Simulation summary

| Compound | Space group | System | Theory | Remark | Result |
|---|---|---|---|---|---|
| La2Sc2Bi2P | I4/mmm | - | r2SCAN+SOC | - | mean density of states in a window of roughly ±0.4 eV centred on EF 0.866 states/eV per atom |
| MgWPd6 | P4/mmm | neutral Mg-on-Pd antisite (next to 2 Mg, 8 Pd and 2 W), 32-atom cell | AM05 | - | mean density of states in a window of roughly ±0.4 eV centred on EF 0.565 states/eV per atom |
| NiAs-type TiSe | P6_3/mmc | substitutional Ag impurity at the Ti site (Ag_Ti), 1 out of 18 | r²SCAN | - | mean density of states in a window of roughly ±0.4 eV centred on EF 0.736 states/eV per atom |
| ScZrRh2 | Fm-3m | Hf substituting for Zr, 1 in 8 | PBEsol | - | mean density of states in a window of roughly ±0.4 eV centred on EF 0.756 states/eV per atom |
| Al2ZnSc2 | P4/mbm | substitutional Ga impurity at the Al site (Ga_Al), 1 out of 16 | PBEsol | - | mean density of states in a window of roughly ±0.4 eV centred on EF 0.533 states/eV per atom |
| RuCaO3 | Cmcm | substitutional Pt impurity at the Ru site (Pt_Ru), 1 out of 6 | PBEsol | - | mean density of states in a window of roughly ±0.4 eV centred on EF 0.618 states/eV per atom |
| FeCa2N2 | C2/m | substitutional C impurity at the N site (C_N) (next to 2 Fe), 1 out of 12 | PBEsol | not the ground state | mean density of states in a window of roughly ±0.4 eV centred on EF 0.364 states/eV per atom; spin polarization near the Fermi level 1.58 %; total spin magnetic moment of the cell 10.82 μB; maximum local spin moment 1.445 μB |
| ReMoS3Te | Pm | neutral Li interstitial (Li_i), calculated in a cell of 24 atoms | HSE06 | - | mean density of states in a window of roughly ±0.4 eV centred on EF 0.299 states/eV per atom |
| W2B | I4/mcm | substitutional Hf impurity at the W site (Hf_W), 1 out of 16 | optB88-vdW | - | mean density of states in a window of roughly ±0.4 eV centred on EF 0.513 states/eV per atom |
| Al3CuTi2 | P3m1 | - | r²SCAN | - | mean density of states in a window of roughly ±0.4 eV centred on EF 0.667 states/eV per atom |
| VTi2Ta3C6 | P-1 | substitutional Hf impurity at the Ta site (Hf_Ta) (site 2 of 2), 1 out of 6 | mBEEF | - | mean density of states in a window of roughly ±0.4 eV centred on EF 0.338 states/eV per atom |
| UAl3 | Pm-3m | neutral H interstitial, 32-atom cell | PBEsol | - | mean density of states in a window of roughly ±0.4 eV centred on EF 1.355 states/eV per atom; total spin magnetic moment of the cell 0.000 μB; maximum local spin moment 1.878 μB |
| AgPt12Mg3 | P4/mmm | neutral N interstitial (N_i), calculated in a cell of 32 atoms | r²SCAN | - | mean density of states in a window of roughly ±0.4 eV centred on EF 0.686 states/eV per atom |
| PdRhLaSbAs | P4/nmm | - | MS-PBEl | - | mean density of states in a window of roughly ±0.4 eV centred on EF 0.417 states/eV per atom |
| RuTiBa2O6 | P4/mmm | - | r2SCAN-L | - | mean density of states in a window of roughly ±0.4 eV centred on EF 0.374 states/eV per atom |
| BiSbAs2 | Pm | substitutional Sn impurity at the As site (Sn_As) (next to 2 Bi and 4 Sb), 1 out of 16 | PBEsol | - | mean density of states in a window of roughly ±0.4 eV centred on EF 0.221 states/eV per atom |